Calculated properties

HfZrO4 [Pc], Ga on Hf's site next to interstitial H, polar orthorhombic phase, Hf and Zr in alternate (001) planes, charge -1, spin 1/2, about C1 symmetry, nucleus: O with 1 Ga at 1.99 Å, 2 Zr at 2.17 to 2.21 Å and 1 Hf at 2.23 Å, 1.99 Å from the atom with the most spin; HSE06 (remark: this charge is never the stable one); ¹⁷O principal hyperfine coupling constant (smallest in magnitude): -61.7 MHz; ¹⁷O principal hyperfine coupling constant (middle by magnitude): -61.8 MHz; oxygen-17 hyperfine interaction tensor eigenvalue farthest from zero: -87.8 MHz; core-polarisation term of the isotropic ¹⁷O HFCC: 6.20 MHz
alpha-Al2O3, Cu–N defect pair (Cu_i–N_O), charge +2, spin 1, about C1 symmetry, nucleus: O with 4 Al at 1.90 to 2.08 Å and 1 Cu at 2.01 Å, 2.01 Å from the atom with the most spin; HSE06; ¹⁷O principal hyperfine coupling constant (smallest in magnitude): -3.05 MHz; ¹⁷O principal hyperfine coupling constant (middle by magnitude): -3.14 MHz; oxygen-17 hyperfine interaction tensor eigenvalue farthest from zero: -17.7 MHz; core-polarisation term of the isotropic ¹⁷O HFCC: 3.38 MHz
monoclinic Ga2O3, Os substituting for Ga (Os_Ga), charge +2, spin 3/2, on the Ga site with 6 O at a mean 2.00 Å, about Cs symmetry, nucleus: O with 2 Ga at 1.90 to 2.06 Å and 1 Os at 1.92 Å, 1.92 Å from the atom with the most spin, mean of 2 alike; HSE06; ¹⁷O principal hyperfine coupling constant (smallest in magnitude): -4.15 MHz; ¹⁷O principal hyperfine coupling constant (middle by magnitude): 5.13 MHz; oxygen-17 hyperfine interaction tensor eigenvalue farthest from zero: -16.9 MHz; core-polarisation term of the isotropic ¹⁷O HFCC: 7.23 MHz